Relaxed structures from a DFT study of Si on Ga's site at the P core of the 30° Shockley partial in GaP (F-43m)

They can include metastable forms and reference structures, such as a clean host or a free molecule. Learned potentials proposed many of the starting structures, and made any amorphous part.

The defect in the dipole's cell (Ga287P288Si, charge +1), relaxed in r2SCAN:
576
Lattice="20.6184 -18.908 0.9328 19.5518 18.908 -0.8187 0 0 15.4207" pbc="T T T"
P 12.016 9.038 -0.341
Ga 27.621 9.825 -0.275
P 16.537 5.899 -0.174
Ga 25.443 6.67 -0.196
P 18.742 9.034 -0.155
P 25.411 9.029 -0.2
Ga 14.261 9.822 -0.222
P 14.287 12.187 -0.196
P 21.073 2.742 -0.067
Ga 16.614 3.547 -0.111
Ga 23.291 3.528 -0.092
P 23.225 5.887 -0.144
Ga 18.772 6.677 -0.142
Ga 20.97 9.815 -0.149
P 20.971 12.176 -0.115
Ga 16.529 12.969 -0.124
Ga 23.191 12.958 -0.143
P 23.214 15.319 -0.069
Ga 21.184 0.384 0.042
P 16.593 15.33 -0.041
Ga 18.833 16.133 -0.015
Ga 14.642 0.418 0.067
Ga 25.829 -2.749 0.229
P 12.451 -0.42 0.176
Ga 12.486 -2.827 0.292
P 28.169 -6.674 0.389
P 30.427 -3.452 0.389
Ga 10.313 -6.069 0.451
Ga 30.409 -5.838 0.481
P 10.34 -3.746 0.457
P 8.068 -6.738 0.571
Ga 5.864 -2.796 0.688
Ga 32.695 -2.703 0.827
P 5.934 -0.416 0.836
Ga 3.772 0.424 0.939
P 39.646 -0.407 1.063
Ga 37.44 0.396 1.12
P 32.87 -0.357 1.229
P 4.06 2.774 1.159
Ga 6.32 3.553 1.219
P 6.382 5.909 1.32
Ga 33.165 3.601 1.442
P 33.2 5.952 1.477
Ga 8.636 6.659 1.502
P 9.254 -0.575 1.605
P 11.007 2.617 1.641
P 30.954 2.884 1.609
Ga 28.76 6.726 1.61
P 28.743 9.074 1.632
Ga 10.895 9.858 1.56
Ga 13.247 3.514 1.744
P 13.154 5.873 1.662
P 26.56 5.9 1.723
Ga 15.401 6.67 1.74
P 15.383 9.032 1.719
Ga 24.305 9.813 1.737
P 17.73 2.749 1.841
P 24.407 2.745 1.839
Ga 19.958 3.533 1.85
Ga 26.618 3.536 1.776
P 19.888 5.89 1.793
Ga 22.114 6.672 1.784
P 22.083 9.032 1.774
Ga 17.622 9.817 1.77
P 17.636 12.179 1.805
P 24.3 12.174 1.767
Ga 19.867 12.967 1.823
P 28.888 -0.394 1.882
Si 11.287 0.36 1.944
Ga 24.537 0.386 1.936
P 19.918 15.33 1.904
Ga 22.143 16.129 1.887
P 15.662 -0.403 2.026
P 22.323 -0.404 1.972
Ga 17.877 0.397 1.988
P 18.011 -16.142 2.122
Ga 20.232 -15.343 2.091
P 20.234 -3.544 2.105
Ga 15.79 -2.764 2.129
Ga 22.46 -2.761 2.108
P 20.294 -12.982 2.165
Ga 15.862 -12.183 2.222
Ga 22.523 -12.195 2.176
P 15.866 -9.825 2.245
P 22.548 -9.834 2.202
Ga 24.783 -9.051 2.246
Ga 18.087 -9.045 2.203
P 18.067 -6.685 2.186
P 24.778 -6.69 2.219
Ga 20.291 -5.903 2.171
P 13.582 -3.568 2.218
P 26.974 -3.539 2.198
Ga 29.207 -2.712 2.239
Ga 30.941 0.626 2.242
Ga 13.614 -5.935 2.262
Ga 27.015 -5.899 2.289
Ga 9.204 -2.902 2.318
P 29.281 -9.871 2.393
Ga 11.418 -9.081 2.371
P 11.404 -6.726 2.399
P 31.534 -6.671 2.444
Ga 6.962 -5.957 2.513
P 6.983 -3.594 2.564
Ga 33.787 -5.912 2.653
P 33.84 -3.551 2.736
Ga 7.197 0.416 2.66
Ga 36.105 -2.778 2.828
P 2.736 -0.408 2.865
Ga 0.535 0.404 2.919
P 36.34 -0.419 3.029
Ga 34.146 0.361 3.126
P 7.497 2.722 3.138
P 34.249 2.753 3.327
Ga 32.097 6.718 3.425
Ga 9.776 3.422 3.498
Ga 29.887 3.693 3.548
P 9.783 5.813 3.45
P 29.858 6.018 3.539
P 12.016 9.038 3.513
Ga 12.016 6.661 3.565
Ga 14.259 9.826 3.634
Ga 27.632 9.831 3.577
P 14.365 2.749 3.714
P 27.728 2.755 3.697
P 16.532 5.891 3.684
P 23.232 5.89 3.709
Ga 18.768 6.674 3.714
Ga 25.449 6.679 3.656
P 18.743 9.033 3.7
P 25.418 9.039 3.654
Ga 20.972 9.818 3.705
P 14.279 12.192 3.661
P 20.981 12.181 3.738
Ga 16.521 12.97 3.735
Ga 23.205 12.968 3.711
Ga 27.803 0.371 3.826
P 21.078 2.744 3.786
Ga 16.608 3.537 3.752
Ga 23.294 3.53 3.761
P 16.576 15.331 3.824
P 23.257 15.334 3.782
Ga 18.813 16.13 3.844
P 12.189 -0.385 3.948
P 19.004 -0.402 3.909
P 25.605 -0.407 3.903
Ga 14.484 0.407 3.901
Ga 21.214 0.388 3.891
P 21.332 -16.137 4.013
Ga 23.567 -15.337 4.026
Ga 19.119 -2.759 4.024
Ga 16.903 -15.348 4.066
P 16.96 -12.982 4.134
P 23.638 -12.978 4.107
Ga 19.181 -12.194 4.101
P 19.197 -9.832 4.128
Ga 21.425 -9.048 4.126
P 21.41 -6.688 4.108
Ga 16.955 -5.909 4.115
Ga 23.643 -5.908 4.132
P 16.903 -3.548 4.055
P 23.587 -3.55 4.059
Ga 12.429 -2.782 4.109
Ga 25.819 -2.757 4.092
Ga 25.878 -12.195 4.171
P 25.915 -9.831 4.187
Ga 14.758 -9.054 4.185
P 14.739 -6.696 4.175
P 28.173 -6.671 4.242
P 30.442 -3.447 4.239
P 12.546 -9.845 4.267
Ga 28.16 -9.048 4.293
Ga 10.26 -5.913 4.316
Ga 30.414 -5.835 4.333
P 10.22 -3.512 4.335
P 8.06 -6.719 4.427
Ga 5.931 -2.789 4.541
P 6.184 -0.421 4.646
Ga 32.732 -2.734 4.67
Ga 31.01 0.622 4.723
Ga 3.931 0.401 4.757
P 39.582 -0.408 4.934
Ga 37.38 0.399 5.003
P 4.087 2.762 5.004
P 33.062 -0.414 5.074
Ga 6.338 3.54 5.07
P 6.393 5.902 5.163
Ga 33.186 3.607 5.277
P 33.207 5.956 5.334
Ga 8.646 6.653 5.344
P 30.989 2.869 5.426
Ga 10.895 9.86 5.413
P 10.944 2.684 5.513
P 13.153 5.879 5.521
Ga 28.755 6.734 5.49
P 28.741 9.08 5.494
Ga 13.201 3.516 5.607
Ga 26.609 3.541 5.613
P 19.888 5.888 5.647
P 26.556 5.903 5.578
Ga 15.399 6.672 5.596
Ga 22.113 6.668 5.636
P 15.385 9.034 5.572
P 22.079 9.026 5.629
Ga 17.624 9.817 5.624
Ga 24.3 9.804 5.593
P 24.288 12.161 5.627
P 29.065 -0.344 5.728
P 17.733 2.749 5.695
P 24.4 2.745 5.696
Ga 19.959 3.531 5.704
P 17.64 12.178 5.656
Ga 19.871 12.968 5.673
P 19.925 15.33 5.748
Ga 22.149 16.135 5.727
P 15.651 -0.403 5.814
P 22.3 -0.407 5.843
Ga 17.868 0.394 5.802
Ga 24.505 0.385 5.817
Ga 20.221 -15.34 5.949
P 17.997 -16.14 5.981
P 20.29 -12.979 6.022
Ga 22.519 -12.187 6.033
P 18.064 -6.683 6.047
Ga 20.289 -5.903 6.03
P 13.568 -3.548 6.028
P 20.229 -3.545 5.967
Ga 15.778 -2.761 5.965
Ga 22.454 -2.763 5.968
Ga 11.136 0.382 6.029
Ga 15.867 -12.179 6.077
P 15.868 -9.822 6.106
P 22.548 -9.827 6.058
Ga 18.088 -9.043 6.061
Ga 24.785 -9.044 6.103
P 24.785 -6.681 6.075
Ga 13.611 -5.919 6.095
Ga 27.025 -5.887 6.143
P 26.996 -3.521 6.05
Ga 29.235 -2.68 6.087
P 29.284 -9.874 6.241
Ga 11.418 -9.082 6.194
P 11.406 -6.73 6.191
P 31.532 -6.669 6.299
Ga 6.948 -5.976 6.38
Ga 9.147 -2.889 6.383
Ga 33.783 -5.909 6.518
P 6.945 -3.626 6.458
P 33.828 -3.546 6.615
Ga 36.088 -2.766 6.695
P 2.764 -0.401 6.657
Ga 0.558 0.405 6.728
Ga 7.069 0.417 6.696
P 36.271 -0.402 6.927
Ga 34.059 0.42 7.049
P 7.457 2.742 7.016
P 9.139 -0.595 7.061
P 34.237 2.786 7.193
P 9.767 5.851 7.319
Ga 32.088 6.725 7.279
Ga 9.747 3.474 7.355
Ga 29.894 3.59 7.383
P 29.873 5.95 7.385
Ga 12.011 6.672 7.42
P 12.017 9.047 7.367
Ga 27.62 9.825 7.435
P 27.71 2.771 7.542
P 16.537 5.899 7.538
Ga 25.442 6.668 7.514
P 25.411 9.027 7.51
Ga 14.263 9.826 7.489
P 14.288 12.19 7.513
Ga 27.88 0.417 7.62
P 14.375 2.746 7.558
P 21.071 2.741 7.645
Ga 16.604 3.545 7.602
Ga 23.29 3.527 7.619
P 23.224 5.886 7.566
Ga 18.77 6.676 7.568
P 18.741 9.034 7.555
Ga 20.969 9.814 7.561
P 20.969 12.175 7.595
Ga 16.53 12.971 7.586
Ga 23.188 12.957 7.568
P 23.209 15.318 7.641
P 25.665 -0.396 7.73
P 16.593 15.332 7.669
Ga 18.833 16.134 7.695
P 12.463 -0.44 7.816
P 18.954 -0.399 7.766
Ga 14.62 0.402 7.753
Ga 21.175 0.383 7.752
P 21.339 -16.137 7.858
Ga 16.902 -15.343 7.929
Ga 23.574 -15.339 7.869
P 16.879 -3.539 7.909
P 23.596 -3.543 7.912
Ga 19.099 -2.756 7.879
Ga 25.829 -2.749 7.94
P 16.96 -12.979 7.993
P 23.643 -12.98 7.953
Ga 19.181 -12.192 7.959
Ga 25.885 -12.204 8.019
P 19.2 -9.83 7.984
P 25.916 -9.838 8.04
Ga 14.744 -9.044 8.038
Ga 21.427 -9.046 7.983
P 14.718 -6.681 8.028
P 21.414 -6.685 7.963
Ga 16.939 -5.901 7.97
Ga 23.647 -5.903 7.986
Ga 12.485 -2.807 7.98
P 12.525 -9.824 8.123
Ga 28.16 -9.053 8.144
P 28.17 -6.675 8.097
P 30.428 -3.451 8.098
Ga 10.312 -6.063 8.161
Ga 30.41 -5.837 8.191
P 10.342 -3.745 8.167
P 8.067 -6.74 8.282
Ga 5.857 -2.791 8.402
Ga 32.696 -2.702 8.537
P 5.902 -0.412 8.543
Ga 3.753 0.427 8.645
P 39.645 -0.406 8.774
Ga 37.44 0.396 8.83
P 32.872 -0.357 8.94
P 4.055 2.775 8.868
Ga 6.32 3.549 8.932
P 6.383 5.908 9.03
Ga 33.165 3.602 9.152
P 33.2 5.953 9.188
Ga 8.635 6.668 9.21
P 9.211 -0.601 9.324
P 10.987 2.701 9.332
P 30.954 2.885 9.319
Ga 28.759 6.726 9.321
P 28.742 9.074 9.342
Ga 10.896 9.862 9.27
Ga 13.215 3.539 9.443
P 13.164 5.897 9.37
P 26.56 5.899 9.434
P 15.388 9.042 9.429
Ga 24.301 9.808 9.447
P 24.406 2.744 9.55
Ga 26.617 3.535 9.487
P 19.886 5.889 9.504
Ga 15.405 6.682 9.45
Ga 22.112 6.669 9.494
P 22.08 9.028 9.484
Ga 17.625 9.822 9.481
P 17.638 12.183 9.515
P 24.294 12.167 9.477
Ga 19.868 12.969 9.533
P 28.889 -0.394 9.593
Ga 24.532 0.385 9.646
P 17.725 2.749 9.551
Ga 19.952 3.531 9.56
P 19.918 15.331 9.615
Ga 22.143 16.13 9.597
P 15.642 -0.397 9.735
P 22.316 -0.404 9.682
Ga 11.3 0.379 9.686
Ga 17.857 0.394 9.697
P 18.011 -16.142 9.832
Ga 20.231 -15.342 9.801
P 20.228 -3.542 9.815
Ga 15.775 -2.756 9.839
Ga 22.455 -2.761 9.818
P 20.295 -12.982 9.876
Ga 15.861 -12.178 9.933
Ga 22.524 -12.195 9.886
P 22.549 -9.833 9.913
Ga 18.085 -9.041 9.913
P 18.062 -6.681 9.896
P 24.778 -6.69 9.93
Ga 20.288 -5.901 9.881
P 13.568 -3.556 9.925
P 26.975 -3.54 9.908
Ga 29.207 -2.712 9.949
P 15.863 -9.819 9.955
Ga 24.784 -9.051 9.956
Ga 13.608 -5.919 9.97
Ga 27.016 -5.901 9.999
Ga 9.185 -2.891 10.016
Ga 30.942 0.626 9.952
P 29.281 -9.863 10.102
Ga 11.417 -9.078 10.081
P 11.402 -6.725 10.108
P 31.535 -6.667 10.154
Ga 6.954 -5.964 10.222
P 6.972 -3.61 10.273
Ga 7.212 0.393 10.344
Ga 33.788 -5.91 10.364
P 33.841 -3.549 10.447
Ga 36.106 -2.777 10.539
P 2.734 -0.408 10.578
Ga 0.534 0.404 10.633
P 36.342 -0.418 10.741
Ga 34.148 0.362 10.838
P 7.496 2.712 10.844
P 34.249 2.753 11.037
Ga 32.096 6.72 11.136
Ga 9.77 3.455 11.174
P 9.775 5.839 11.169
P 29.858 6.018 11.25
P 12.017 9.045 11.224
Ga 29.887 3.693 11.258
Ga 12.014 6.67 11.271
Ga 14.261 9.83 11.345
Ga 27.632 9.83 11.287
P 14.353 2.747 11.411
P 27.728 2.755 11.407
P 16.531 5.892 11.393
P 23.23 5.889 11.419
Ga 18.766 6.674 11.424
Ga 25.448 6.678 11.367
P 18.743 9.034 11.41
P 25.417 9.037 11.364
Ga 20.972 9.818 11.416
P 14.28 12.196 11.372
P 20.981 12.18 11.449
Ga 16.523 12.972 11.446
Ga 23.204 12.967 11.421
Ga 27.802 0.371 11.536
P 21.075 2.743 11.496
Ga 16.594 3.535 11.458
Ga 23.292 3.529 11.472
P 16.578 15.333 11.535
P 23.257 15.334 11.493
P 18.992 -0.4 11.62
P 25.604 -0.408 11.612
Ga 14.477 0.399 11.635
Ga 21.205 0.387 11.601
Ga 18.815 16.131 11.556
P 21.331 -16.137 11.723
Ga 23.566 -15.337 11.734
Ga 19.112 -2.758 11.735
P 12.235 -0.417 11.742
Ga 16.903 -15.347 11.777
P 16.96 -12.981 11.843
P 23.639 -12.978 11.818
Ga 19.181 -12.194 11.811
P 19.197 -9.831 11.837
Ga 21.425 -9.048 11.836
P 21.409 -6.687 11.817
Ga 16.95 -5.904 11.826
Ga 23.642 -5.908 11.842
P 16.895 -3.544 11.764
P 23.586 -3.55 11.768
Ga 12.436 -2.772 11.841
Ga 25.818 -2.758 11.802
Ga 25.879 -12.196 11.88
P 25.915 -9.832 11.898
Ga 14.755 -9.046 11.896
P 14.732 -6.686 11.887
P 30.443 -3.447 11.95
P 12.545 -9.843 11.978
Ga 28.16 -9.048 12.005
P 28.174 -6.671 11.954
Ga 10.257 -5.907 12.023
Ga 30.415 -5.835 12.045
P 10.221 -3.51 12.033
P 8.06 -6.721 12.136
Ga 5.933 -2.792 12.246
P 6.192 -0.424 12.348
Ga 32.733 -2.734 12.38
Ga 31.01 0.622 12.433
Ga 3.941 0.398 12.466
P 39.585 -0.407 12.649
Ga 37.382 0.399 12.716
P 4.087 2.76 12.713
P 33.062 -0.414 12.785
Ga 6.337 3.537 12.762
P 6.392 5.899 12.874
Ga 33.186 3.607 12.987
P 33.207 5.956 13.043
P 30.989 2.869 13.136
Ga 8.642 6.656 13.06
Ga 10.896 9.86 13.126
P 10.948 2.682 13.205
P 13.153 5.881 13.228
Ga 28.755 6.734 13.201
P 28.741 9.08 13.205
Ga 13.201 3.519 13.303
Ga 26.608 3.541 13.323
P 26.556 5.903 13.289
Ga 15.399 6.673 13.304
Ga 22.113 6.668 13.347
P 15.385 9.034 13.282
P 22.08 9.027 13.339
Ga 17.624 9.818 13.334
Ga 24.301 9.805 13.303
P 24.29 12.163 13.337
P 29.065 -0.344 13.438
P 17.731 2.748 13.401
P 24.4 2.744 13.405
Ga 19.958 3.531 13.413
P 19.888 5.888 13.357
P 17.641 12.179 13.367
Ga 19.872 12.968 13.384
Ga 22.153 16.135 13.437
P 15.653 -0.403 13.545
Ga 17.869 0.394 13.525
Ga 24.505 0.385 13.526
P 19.927 15.331 13.46
P 22.299 -0.407 13.551
P 17.998 -16.14 13.692
Ga 20.222 -15.341 13.66
P 20.29 -12.979 13.732
Ga 22.519 -12.188 13.743
Ga 20.289 -5.904 13.739
P 20.229 -3.545 13.675
Ga 15.781 -2.761 13.683
Ga 22.454 -2.763 13.677
Ga 11.167 0.384 13.73
Ga 15.867 -12.179 13.786
P 15.867 -9.821 13.814
P 22.549 -9.827 13.768
Ga 18.088 -9.043 13.771
Ga 24.785 -9.044 13.813
P 18.064 -6.684 13.755
P 24.785 -6.681 13.784
Ga 13.611 -5.919 13.817
P 13.569 -3.549 13.757
P 26.996 -3.521 13.76
Ga 29.235 -2.68 13.797
Ga 11.418 -9.081 13.905
P 11.405 -6.728 13.9
Ga 27.025 -5.887 13.854
P 29.283 -9.872 13.959
P 31.532 -6.669 14.012
Ga 6.951 -5.975 14.088
Ga 9.159 -2.894 14.08
Ga 33.783 -5.909 14.229
P 6.952 -3.623 14.166
P 33.828 -3.546 14.326
Ga 36.089 -2.766 14.406
P 2.778 -0.402 14.371
Ga 0.567 0.404 14.442
Ga 7.082 0.412 14.396
P 36.271 -0.402 14.638
P 7.449 2.737 14.722
P 9.171 -0.586 14.759
Ga 34.059 0.42 14.759
P 34.237 2.785 14.904
Ga 9.731 3.451 15.028
P 9.77 5.831 15.038
Ga 32.089 6.724 14.989
Ga 29.894 3.589 15.093
P 29.873 5.949 15.096
Ga 12.012 6.662 15.128
Ga 27.88 0.417 15.329
P 14.382 2.75 15.262
P 27.71 2.771 15.252
P 25.665 -0.395 15.439
P 18.966 -0.4 15.479
P 21.341 -16.138 15.569
Ga 16.902 -15.344 15.639
Ga 23.577 -15.341 15.578
P 16.887 -3.544 15.62
P 23.597 -3.543 15.621
Ga 19.106 -2.758 15.59
P 16.96 -12.98 15.702
P 23.642 -12.981 15.664
Ga 19.181 -12.193 15.669
Ga 25.883 -12.205 15.728
P 19.2 -9.831 15.693
Ga 14.747 -9.051 15.749
Ga 21.428 -9.046 15.693
P 14.723 -6.689 15.74
P 21.415 -6.686 15.672
Ga 16.944 -5.906 15.682
Ga 23.648 -5.903 15.696
P 12.526 -9.825 15.833
P 25.915 -9.838 15.751
Ga 28.159 -9.052 15.858
